wurtzite aluminum nitride, Hf on the Al site complexed with Y on the Al site, charge -1, spin 1, about Cs symmetry, nucleus: Al with 4 N at 1.86 to 1.93 Å, 3.05 Å from the atom with the most spin by HSE06 => aluminum-27 nuclear quadrupole coupling eQV_zz/h -3.13 MHz, asymmetry parameter of the electric-field-gradient (EFG) tensor 0.40, N↑ − N↓ in the atom's Voronoi cell 0.014 electrons, atomic s spin population ρs (PAW sphere) 0.004 electrons, l = 1 component of the spin population in the atom's PAW sphere 0.003 electrons, d contribution to the site's PAW-sphere spin magnetisation 0.003 electrons
alpha-aluminum oxide (space group R-3c), Sc on the Al site, charge -1, spin 1/2, about C1 symmetry, nucleus: Al with 6 O at 1.84 to 2.00 Å, 2.84 Å from the atom with the most spin, mean of 2 alike by DD-PBE0 on HSE06 geometries => aluminum-27 nuclear quadrupole coupling eQV_zz/h 2.41 MHz, N↑ − N↓ in the atom's Voronoi cell 0.003 electrons